crystal & space group & case & theory & remark & result \\
\hline
Al7CuNiPt3 & Amm2, No. 38 & neutral Ni(Pt) defect (next to 7 Al and 1 Ni), 24-atom supercell, referenced to the pure elements & MACE-MPA-0 (machine-learned potential) & - & defect formation enthalpy ΔH_f 1.31 eV \\
BiSn2SbSe5(010) surface & Cm, No. 8 & film 5.8 angstroms in thickness & HSE06 & - & electron affinity (EA) 3.38 eV \\
SrAgCrTe3 & P21/m & (010) surface, 8.4 Å film & LDA+U & - & net magnetic moment μ 0.50 μB/atom \\
InAl3As2Sb2 & P3m1 & Ge substituting for As (next to 4 Al), 1 in 8 & WC & doubtful: it includes the strain energy of another functional's geometry & substitution energy 0.99 eV \\
GaB2P3 & Imm2 & - & HSE06 & - & calculated minimum direct band gap 1.464 eV; harmonic mean of the directional hole effective masses 0.282 mₑ \\
CsICl6 & R-3m, No. 166 & - & r2SCAN & - & lattice parameter along the a axis 10.06 angstrom; c-axis length 9.009 angstrom \\
InCu2Pt3 & Cmmm, No. 65 & - & PBEsol & - & formation energy -0.28 eV atom⁻¹ \\
GeSi3C & Cm & neutral Ge vacancy (next to 3 C and 1 Si), 40-atom cell & r2SCAN & - & mean radial shift ⟨Δr⟩ of the defect's first neighbours (negative if inward) 0.161 angstrom; max. displacement of host atoms 0.401 angstrom \\
Al2GaInO6 & R3m, No. 160 & Zn(Ga) defect, site fraction 1/4 & HSE06 & - & calculated widest DOS gap near the Fermi level E_F 2.237 eV; calculated HOMO-LUMO energy gap ΔE_HL 1.465 eV; total spin moment per cell 1 μ_B; largest atomic spin magnetic moment 0.727 μ_B \\
InNiLi2 & F-43m, No. 216 & Ag(Li) defect (next to 4 Li and 4 Ni), site fraction 1/16 & SevenNet-l3i5 (machine-learned potential) & - & substitution energy 0.09 eV \\
NaZn2InS4 & Cm & - & PBEsol & doubtful & total (electronic + ionic) dielectric constant 10.1 \\
Sn2InPd2Au(11-20) surface & P-3m1, No. 164 & film 6.8 angstroms in thickness & PBEsol & - & density of states within about 0.2 eV of the Fermi energy 0.357 states/eV per atom \\